r²SCAN+rVV10 run on inverse spinel Fe3O4, +3% [001] uniaxial strain, lateral dimensions fixed finished: theoretical band-gap energy = 0.0 eV
hybrid DFT (HSE06) run on rhombohedral W2MoN3 [R32, no. 155] finished: theoretical band-gap energy = 0.0 eV
DFT (r2SCAN) run on cubic PdRb2H6 [Fm-3m, no. 225], +1.6% uniaxial strain parallel to [110] finished: theoretical band-gap energy = 3.8 eV
hybrid DFT (HSE06) run on RbSr2Ca3 [P4/mmm] finished: theoretical band-gap energy = 0.0 eV
hybrid DFT (HSE06) run on Pb [Im-3m] finished: theoretical band-gap energy = 0.0 eV [measured: Pb (Fm-3m): band gap 0 eV (a metal, no gap)]
vdW-DF3-opt2 run on cubic AuLi2Br [Fm-3m, no. 225] finished: theoretical band-gap energy = 0.4 eV
HSEsol run on tetragonal AlSc4CuTe8 [P-42m, no. 111] finished: theoretical band-gap energy = 1.7 eV
r²SCAN+D3(BJ) run on orthorhombic ordered In0.25Ga0.75As [Amm2, no. 38] finished: theoretical band-gap energy = 0.5 eV [measured: In0.25Ga0.75As (alloy, F-43m): band gap 1.18 eV (film, strained on GaAs, optical measurement)]
HISS run on rhombohedral Sn2Pb3Se4Te [R3m, no. 160], [0001], [1-100] shear strain component = +2.25% finished: theoretical band-gap energy = 0.6 eV
GW (G₀W₀@r²SCAN) run on Cs2KRbAu2P2 [Pm], at 4 GPa finished: theoretical band-gap energy = 1.5 eV
PBE0 run on tetragonal ordered Sn0.1Ge0.3Si0.6 [I-4m2, no. 119], -3% [110] uniaxial strain, lateral dimensions fixed finished: theoretical band-gap energy = 1.2 eV
DFT-PBEsol run on tetragonal Cu2BaAs2 [P4/nmm, no. 129], [001], [100] shear strain component = +2.4% finished: theoretical band-gap energy = 0.0 eV
hybrid DFT (HSE06) run on hexagonal SnTe2 [P63/mmc, no. 194] finished: theoretical band-gap energy = 0.0 eV
hybrid DFT (HSE06) run on hexagonal ordered Si0.5Ge0.5 [P-6m2, no. 187] finished: theoretical band-gap energy = 1.0 eV [measured: Si0.5Ge0.5 (alloy, amorphous): optical gap 1.45 eV (film, hydrogenated a-Si,Ge:H, about 50 at.% Ge, glow discharge, Tauc plot)]
HISS run on orthorhombic In5N2As3 [Imm2, no. 44] finished: theoretical band-gap energy = 0.0 eV
BLYP+D3(BJ) run on monoclinic ordered Sr0.5Ca0.5O2 [P2/c, no. 13] finished: theoretical band-gap energy = 2.7 eV
hybrid DFT (HSE06) run on tetragonal NiTiSi4 [P4/mmm, no. 123], (100)-plane biaxial strain: +1.6%, cell clamped out of plane finished: theoretical band-gap energy = 0.0 eV
WC run on ScZrRh2 [Fm-3m] finished: theoretical band-gap energy = 0.0 eV
hybrid DFT (HSE06) run on monoclinic AlIn3SbPAs2 [Cm, no. 8] finished: theoretical band-gap energy = 0.5 eV
HSE06+D3 run on orthorhombic O [Cmcm, no. 63] finished: theoretical band-gap energy = 2.3 eV
DFT (r2SCAN) run on zinc-blende BeS, (110)-plane biaxial strain: +2%, cell clamped out of plane finished: theoretical band-gap energy = 3.6 eV [measured: unstrained BeS (F-43m): band gap 5.5 eV]
DFT (LDA) run on monoclinic Zn4AsPN6 [Cm, no. 8], under biaxial strain of +1% in the (010) plane finished: theoretical band-gap energy = 2.0 eV
AM05 run on LaZrZn6 [P-6m2] finished: theoretical band-gap energy = 0.0 eV
DFT-PBEsol run on orthorhombic RuY2Si [Amm2, no. 38] finished: theoretical band-gap energy = 0.0 eV
rev-vdW-DF2 run on WCrSi2C4 [P3m1] finished: theoretical band-gap energy = 0.0 eV
DFT-PBEsol run on rhombohedral ZnCo4V3 [R-3m, no. 166] finished: theoretical band-gap energy = 0.0 eV
DFT (r2SCAN) run on NaCl, under biaxial strain of +0.8% in the (110) plane finished: theoretical band-gap energy = 6.0 eV [measured: unstrained NaCl (NaCl structure, Fm-3m): band gap 8.6 eV]
BEEF-vdW run on orthorhombic Ti2PbO5 [Pmmn, no. 59], constrained to the CaTi2O5 lattice finished: theoretical band-gap energy = 2.4 eV
HISS+SOC run on LaNi [Cmcm] finished: theoretical band-gap energy = 0.0 eV [measured: band gap 0 eV (a metal, no gap)]
HSE12 run on rhombohedral MgSe [R3m, no. 160], -0.8% uniaxial strain parallel to [1-100] finished: theoretical band-gap energy = 4.0 eV [measured: unstrained MgSe (zinc blende, F-43m): band gap 4.05 eV (300 K)]
DFT (r2SCAN) run on ZnCdAt4 [P2221], +3.6% shear strain between [010] and [001] finished: theoretical band-gap energy = 2.1 eV
AM05 run on GaGeO3 [P-31m], -3.6% uniaxial strain along [11-20] finished: theoretical band-gap energy = 2.4 eV